Calculated properties

## lead selenide, 2D slab
SevenNet-l3i5 (machine-learned potential) results
average two-dimensional elastic modulus E2D: 38.93 N/m